{"compound": "baddeleyite-type HfO2", "system": "Cu interstitial defect complexed with Al replacing Hf, charge -1, spin 1/2, about C1 symmetry, nucleus: Al with 5 O at 1.84 to 2.00 Å and 1 Cu at 2.53 Å, part of the defect, 2.53 Å from the atom with the most spin", "method": "hybrid DFT (HSE06)", "remark": "this charge is never the stable one; the isotropic part lacks core polarization", "isotropic component of the aluminum-27 hyperfine interaction [MHz]": -1.21, "²⁷Al anisotropic hyperfine constant b (A∥ = a + 2b) [MHz]": 0.23}
{"compound": "gaseous ZnEt2(thf)", "system": "name: diethyl(tetrahydrofuran)zinc", "method": "G0W0@ωB97X-D3(BJ)//ωB97X-D3(BJ)", "remark": "not checked against measurements", "vertical ionization energy from occupied level 14 (counted from the HOMO, degenerate levels as one) [eV]": 15.0, "vertical ionization energy from occupied level 15 (counted from the HOMO, degenerate levels as one) [eV]": 15.5, "vertical ionization energy from occupied level 16 (counted from the HOMO, degenerate levels as one) [eV]": 15.5, "vertical ionization energy from occupied level 17 (counted from the HOMO, degenerate levels as one) [eV]": 16.0, "vertical ionization energy from occupied level 18 (counted from the HOMO, degenerate levels as one) [eV]": 17.1, "vertical ionization energy from occupied level 19 (counted from the HOMO, degenerate levels as one) [eV]": 17.6}
{"compound": "corundum (Al2O3)", "system": "N interstitial defect, total magnetization (μB): 0 for q = +3, 1 for q = +2", "method": "HISS", "remark": "the same atoms are lower as another defect; this method missed its lab check", "charge-state transition level (+3/+2) referenced to the VBM [eV]": 1.97, "charge-state transition level (+3/+2) under the CBM [eV]": 7.48}
{"compound": "low-density a-InGaZnO4 model with ρ = 5.53 g·cm⁻³", "system": "O atom (of a hydroxyl; neighbours Zn at 1.96 Å (which has 5 O), Zn at 2.11 Å (5 O), In at 2.26 Å (5 O); H at 0.974 Å; 0.97 Å from the defect) at interstitial H (charge +1; as a hydroxyl; nearest metals Zn at 2.3 Å, Zn at 2.4 Å, In at 2.5 Å, Ga at 2.7 Å and Ga at 3.4 Å), 1 eV smearing, energy calibration from the experimental ZnO peak position", "method": "r2SCAN with a full core hole", "remark": "such values missed their lab check; a learned potential made the glass", "photon energy at which the O K-edge absorption cross section first reaches 0.25 Mb [eV]": 533.81, "absorption-weighted mean photon energy ⟨E⟩ at the O K edge from 528 to 548 eV [eV]": 539.35, "location of the 1st of 2 maxima in the O K-edge absorption cross-section [eV]": 536.8, "O K-edge XAS peak position (peak 2 of 2) [eV]": 539.4}
{"compound": "the reaction SiH4* → SiH3* + H* on Ru/Si-terminated CsCl-type RuSi(110) precovered with 16.5 Ru per nm²", "system": "0.97 nm² cell", "method": "harmonic transition-state theory on optB88-vdW//rev-vdW-DF2", "remark": "the same calculation in rev-vdW-DF2 missed its lab check on clean surfaces' barriers; the program warned about an electronic state; no saddle, as the path falls straight to the products; may be too fast, as any rise to the separated fragments isn't counted; a reactant or product has no intact minimum; further bonds break past the saddle", "log10 of the reverse rate constant in s⁻¹ at 300 °C, per site at unit coverages": 11.3}
{"compound": "β-Si3N4(0001) (NH2: 6.0 nm⁻², NH: 6.0 nm⁻²)", "system": "etch step (*N)2SiF2 + HF(g) + MeOH(g) → (*N)SiF3 + *NH + CH3OH(g) (HF breaking the Si-N back bond, with MeOH as the proton's relay; once the site has reacted with 1 HF; the site also has a dative bond to *NH2), computational cell spanning 1.50 nm² in the surface plane", "method": "transition-state theory on HSE06-D3(BJ)//r2SCAN+rVV10", "remark": "r2SCAN+rVV10 missed its lab check on barriers; a higher saddle may lie on the way; a lower path may exist", "log10 of the elementary-step rate constant in s⁻¹ from the adsorbed state at T = 25 °C": -10.9, "log10 of the elementary-step rate constant in s⁻¹ from the adsorbed state at T = 250 °C": -0.5, "log10 of the elementary-step rate constant in s⁻¹ from the adsorbed state at T = 600 °C": 5.0}
{"compound": "bare CoSi2(111), ending in a Si-Co-Si trilayer", "system": "C atom (bonded to 3 H and N; one of 6 alike) of intact adsorbed ZrCp(NMe2)3, coverage 0.91 per nm²", "method": "PBEsol ΔSCF on r2SCAN+rVV10 geometries", "remark": "not checked against measurements; partly dissociated, with a bond stretched by over 18%", "C 1s BE shift (adsorbate-free surface WF added, ref. C bonded to 3 H and N in ZrCp(NMe2)3 gas) [eV]": -0.25}
{"compound": "4H-SiC", "space_group": "P63mc", "system": "Cl on C's site next to a vacancy of C, 4H polytype, charge +3, on the C site with 4 Si at 1.89 Å and the C site with 4 Si at 1.88 to 1.90 Å", "method": "DFT (r2SCAN)", "remark": "such values missed their lab check", "initial-state chemical shift of the C 1s binding energy with respect to the defect-free host, averaged over 2 atoms located 2.6 Å from the center of the defect [eV]": 1.35, "initial-state chemical shift of the C 1s binding energy with respect to the defect-free host, averaged over 2 atoms located 2.7 Å from the center of the defect [eV]": 1.54, "initial-state chemical shift of the C 1s binding energy with respect to the defect-free host, averaged over 2 atoms located 3.4 Å from the center of the defect [eV]": 1.38, "defect-induced change in the 1s binding energy of one carbon atom 3.5 Å from the center of the defect (initial-state model, relative to the perfect crystal) [eV]": 1.33, "initial-state chemical shift of the C 1s binding energy with respect to the defect-free host, averaged over 2 atoms located 4.0 Å from the center of the defect [eV]": 1.19, "defect-induced change in the 1s binding energy of one carbon atom 4.5 Å from the center of the defect (initial-state model, relative to the perfect crystal) [eV]": 1.14}
{"compound": "amorphous In2O3", "system": "O atom (bonded to 3 In at 2.03 to 2.15 Å) (the lower in coupling of 2 such), defect-free, quenched sample 7", "method": "DFT (r2SCAN)", "remark": "such values missed their lab check; a learned potential made the glass", "¹⁷O quadrupolar coupling constant C_Q [MHz]": 3.28, "asymmetry parameter of the nuclear quadrupole interaction": 0.72}
{"compound": "adsorbate-free Ir(111) surface", "system": "ordered monolayer of the sulfonic acid C12H26O3S (R-SO3H → RSO3* + ½ H2, R = dodecyl), molecular coverage 4.49 nm⁻², 2 per periodic cell", "method": "BEEF-vdW on rev-vdW-DF2 geometries", "remark": "this kind of calculation missed its lab check; such changes were mostly too negative", "ΔΦ [eV]": -1.80}
{"compound": "low-cristobalite SiO2(101) (single-silanol coverage: 4.9 nm⁻²)", "system": "band of the bend of OH bonded to Si (mixed with the Si-O stretch of OH bonded to Si; bend of CH bonded to two C and Hf; one mode per cell) at the reacting site after the step O-H* + HfCp2Me2 → O-Hf(C5H5)2Me* + CH4, cell covering 1.6 square nanometres", "method": "DFT (PBEsol)", "remark": "not checked against measurements; the product may have lower forms; rough, from few k-points", "IR band intensity per simulation cell (sum over both field directions parallel to the surface) [km/mol]": 59}
{"compound": "Pt2Al3", "space_group": "P-3m1", "system": "interstitial O next to a vacancy of Al, vacancy on the 2d Al site", "method": "DFT (r2SCAN)", "remark": "only metastable, as the same atoms are lower as a pair", "ΔV_rel, 180-site supercell [Å3]": 3.3, "shortest defect–Al distance [angstrom]": 1.89, "O–vacancy-centre distance [angstrom]": 2.14, "Bader charge of the O defect atom [e]": -1.62}
{"compound": "bare Ag(111)", "system": "ordered monolayer of the phosphonic acid C4H11O3P (R-PO(OH)2 → RPO3* + H2, R = butyl), 3.47 molecules per nm², 1 per cell", "method": "optB88-vdW on rev-vdW-DF2 geometries", "remark": "not checked against measurements; noisy by about 0.05 eV", "bare-substrate work function [eV]": 4.77}
{"compound": "Si", "system": "C interstitial defect complexed with a substitutional In impurity, total magnetization (μB): 1 for q = 0, 0 for q = -1", "method": "DD-r2SCAN + one-dimensional multiphonon theory with HSE06 coupling", "remark": "from an extrapolated curve; other routes probably dominate; such values missed their lab check badly, and real capture can be far faster", "direct nonradiative multiphonon hole capture cross section at T = 300 K, initial charge state -1 [cm²]": 1.5e-21}
{"compound": "tetragonal (P4mm) PbZr0.5Ti0.5O3(001) sandwiched between short-circuited Ir(001) electrodes", "system": "16 cation planes thick, ending in (Zr,Ti)O2 below and PbO above, ordered alloy, fcc Ir strained to fit the film, abrupt single-domain model, polarized toward the top interface", "method": "LDA on r2SCAN+rVV10 geometries", "remark": "not checked against measurements", "electric field across the film thickness (negative when opposing the polarisation) [MV/cm]": 0.6}
{"compound": "GaAs", "system": "Sn replacing Ga complexed with S replacing As, q = 0", "method": "DFT (r2SCAN)", "remark": "such values missed their lab check, which had only other elements; one k-point can split like atoms by about 0.3 eV", "initial-state chemical shift of the Ga 2p binding energy with respect to the defect-free host, averaged over 3 atoms located 2.7 Å from the center of the defect [eV]": 0.25, "initial-state chemical shift of the Ga 2p binding energy with respect to the defect-free host, averaged over 2 atoms located 5.0 Å from the center of the defect [eV]": 0.02, "defect-induced change in the 2p binding energy of one gallium atom 5.1 Å from the center of the defect (initial-state model, relative to the perfect crystal) [eV]": 0.02, "initial-state chemical shift of the Ga 2p binding energy with respect to the defect-free host, averaged over 2 atoms located 5.9 Å from the center of the defect [eV]": -0.13}